PBE+rVV10L run on ordered PdSi0.25Ge0.75 [I4mm] finished: electronic density of states near the Fermi level (within about 0.2 eV) = 0.255 states/eV per atom
SCAN run on CoNi2Cu3 [Pmmm] finished: electronic density of states near the Fermi level (within about 0.2 eV) = 0.685 states/eV per atom, spin polarization ratio near the Fermi energy = -55.41 %, maximum atom-resolved spin moment = 1.991 Bohr magnetons
DFT (LDA) run on TaMo2N3 [P-6m2] finished: electronic density of states near the Fermi level (within about 0.2 eV) = 0.451 states/eV per atom
DFT-r2SCAN run on ordered TiSi0.5Ge0.5 [Pmmm], at 5 gigapascals finished: electronic density of states near the Fermi level (within about 0.2 eV) = 0.515 states/eV per atom
DFT-r2SCAN run on D022 TiAl3 [I4/mmm], +3% biaxial strain in the (001) plane finished: electronic density of states near the Fermi level (within about 0.2 eV) = 0.500 states/eV per atom, Fermi-surface average of v_F = 4.248 10⁵ m/s
DFT-PBE run on AlB2-type ScB2, at 12 gigapascals finished: electronic density of states near the Fermi level (within about 0.2 eV) = 0.298 states/eV per atom, Fermi-surface average of v_F = 6.128 10⁵ m/s, direction-averaged Drude plasma frequency = 5.718 eV, intraband plasma energy for polarisation parallel to the basal plane = 5.863 eV, intraband plasma energy for polarisation parallel to the c axis = 5.415 eV, ρ × λ (directional average) = 9.649 10⁻¹⁶ Ω m²
RPBE run on NiCuGe2 [Pnnm] finished: electronic density of states near the Fermi level (within about 0.2 eV) = 0.420 states/eV per atom
RPBE run on KHgCl3 [Pm-3m] finished: electronic density of states near the Fermi level (within about 0.2 eV) = 0.026 states/eV per atom
r2SCAN+rVV10 run on RuBr3 [P63/mcm], +2.4% biaxial strain in (0001), no Poisson relaxation finished: electronic density of states near the Fermi level (within about 0.2 eV) = 0.721 states/eV per atom
vdW-DF-cx run on CdI2-type PtSe2 finished: electronic density of states near the Fermi level (within about 0.2 eV) = 0.248 states/eV per atom, Fermi-surface average of v_F = 4.647 10⁵ m/s
DFT-r2SCAN run on Cu2SnMoTe6 [R3] finished: electronic density of states near the Fermi level (within about 0.2 eV) = 0.529 states/eV per atom
DFT-PBEsol run on CsLaTi2S6 [P-6m2], at 1.5 gigapascals finished: electronic density of states near the Fermi level (within about 0.2 eV) = 0.285 states/eV per atom
vdW-DF-cx run on HfCoNiSi2 [I-4m2] finished: electronic density of states near the Fermi level (within about 0.2 eV) = 0.749 states/eV per atom, maximum atom-resolved spin moment = 0.000 Bohr magnetons
DFT-PBEsol run on NbMo2Se4 [C2/m], uniaxial [001] strain of +2% finished: electronic density of states near the Fermi level (within about 0.2 eV) = 0.541 states/eV per atom, strain energy = 2.735 meV per atom, stress along the uniaxial loading direction (positive for tension) = 2.658 GPa
PW91 run on CoNiSi4 [R-3m] finished: electronic density of states near the Fermi level (within about 0.2 eV) = 0.183 states/eV per atom
TPSS run on CuSn4 [Ccce] finished: electronic density of states near the Fermi level (within about 0.2 eV) = 0.428 states/eV per atom